First-principles data

single gas-phase pair of neutral Ar atoms, lowest electronic state found, relative to the separate atoms by scalar-relativistic PBE0 (remark: the same calculation in r2SCAN missed its lab check on noble gases' repulsion below 80 eV) → interaction energy (0.45 Å apart) 1031.9 eV, interaction energy (0.5 Å apart) 781.9 eV, interaction energy (0.6 Å apart) 483.1 eV, interaction energy (0.7 Å apart) 321.7 eV, interaction energy (0.8 Å apart) 215.7 eV, interaction energy (0.9 Å apart) 142.6 eV
pristine (-111) facet of m-HfO2, surface Hf atom (bonded to 6 O, and to O of the adsorbate; 1.3 Å below the adsorbate-free surface's top heavy atom) beside intact adsorbed CO2, coverage 0.76 per nm² by HSE06 ΔSCF on r²SCAN+rVV10 geometries (remark: its lab check passed, but had no case like this; its calibration, in a metal, may not carry over; less sure for a transition metal in a compound) → core-level Hf 4f7/2 binding energy (from the vacuum level of the adsorbate-free surface, calibrated to one measured line) 21.68 eV
gaseous WBr5⁺, singlet, cation of: tungsten pentabromide by ωB97X-D3(BJ) → zero-point energy 0.131 eV, lowest harmonic wavenumber 25 cm-1, highest harmonic wavenumber 317 cm-1
Ru [P63/mmc], freestanding 3.05 nm thick membrane with (10-10) surface orientation, made, 26 atomic layers, both faces Ru-terminated and cut 0.78 Å above the next layer by PBEsol on rescaled r²SCAN geometries (remark: this method missed its lab check on elements' work functions) → work function 4.90 eV
am-In2O3, O atom (bonded to 4 In at 2.13 to 2.49 Å), defect-free, quenched sample 1 by DFT-r2SCAN (remark: such values missed their lab check; a learned potential made the glass) → quadrupole coupling C_Q of ¹⁷O 3.41 MHz, field-gradient asymmetry η 0.36
Al3Zr [I4/mmm], Co incorporated on the Al sublattice, the 4e Al site, D023 structure by DFT-PBEsol (remark: not checked against measurements) → formation energy relative to that of Co's most stable site (extreme Al-rich limit, where a native defect costs no energy) 1.46 eV, formation energy relative to that of Co's most stable site (extreme Zr-rich limit, where a native defect costs no energy) 0.43 eV, formation energy relative to that of Co's most stable site (chemical potentials midway between their two extremes) 0.43 eV
bare RuAl(110) surface, W atom (bonded to O and 4 Cl, and to 2 Ru of the surface) of intact adsorbed WOCl4, coverage 1.00 per nm² by r²SCAN+rVV10 (remark: at best metastable, as a reacted form is lower) → bond length W-O 1.80 Å, shortest bond length W-Cl 2.32 Å, longest bond length W-Cl 2.68 Å, shortest bond length W-Ru (to the surface) 2.67 Å, longest bond length W-Ru (to the surface) 2.91 Å, height above the adsorbate-free surface's top heavy atom 2.2 Å
single adsorbed ruthenium atom on (110)-oriented tantalum strained 3% in biaxial tension by r²SCAN+rVV10 → distance to the nearest Ta atom (at its lowest site) 2.41 Å, height above the clean surface's outermost atom (at its lowest site) 1.66 Å, Bader charge (at its lowest site) -1.03 e, magnitude of its Hirshfeld spin moment (at its lowest site) 0.00 μB
wurtzite OZn, H in an interstitial position neighboring an O vacancy, net spin 1 μB at charge +2 and 0 μB at charge +1, in a metastable form at charge +1 by DFT-HSE06 (remark: one charge is never the lowest (negative U); the pair isn't bound at some charges) → transition level above valence band (+2/+1) 0.85 eV, transition level below conduction band (+2/+1) 1.70 eV
zinc-blende InP, Nb incorporated on the In sublattice, charge +2, no free-carrier scattering, 1e20 defects/cm³ by PBEsol (partly with r²SCAN force constants) + T-matrix and Boltzmann transport (remark: the same calculation in r2SCAN missed its lab check on dopants that give free carriers; the defect's scattering is probably a little low; from a small supercell, whose images affect the defect strongly) → mean phonon-defect scattering rate from the force-constant change alone (0.5 THz) 0.11 ns⁻¹, mean phonon-defect scattering rate from the force-constant change alone (1 THz) 3.6 ns⁻¹, mean phonon-defect scattering rate from the force-constant change alone (1.5 THz) 44 ns⁻¹, mean phonon-defect scattering rate from the force-constant change alone (2 THz) 70 ns⁻¹, mean phonon-defect scattering rate from the force-constant change alone (3 THz) 24 ns⁻¹
C [Fd-3m], B on C's site next to a vacancy of C, charge -1, spin 1, about C3v symmetry by DFT-HSE06 (remark: such values missed their lab check; not corrected for spin contamination) → zero-field splitting D (spin-spin part only) 4361 MHz, size of the zero-field splitting E (spin-spin part only) 0.00 MHz
amorphous phase of In-Ga-Zn-O with 3:2:1 cation stoichiometry, O atom (neighbours Ga at 1.80 Å (which has 3 O), Ga at 1.88 Å (5 O), Zn at 2.05 Å (4 O); 1.83 Å from the defect) at an O vacancy (charge +1; the missing O was bonded to 1 In, 1 Ga and 1 Zn; nearest metals Zn at 2.1 Å, In at 2.4 Å, Ga at 2.4 Å, Ga at 2.6 Å and Zn at 3.2 Å) by LAK on r²SCAN geometries (remark: not checked against measurements; a learned potential made the glass; this form is never the stable one in HSE06) → isotropic ¹⁷O hyperfine coupling -42.1 MHz, principal ¹⁷O hyperfine value (smallest in size) -29.4 MHz, principal ¹⁷O hyperfine value (middle in size) -29.5 MHz, principal ¹⁷O hyperfine value (largest in size) -67.4 MHz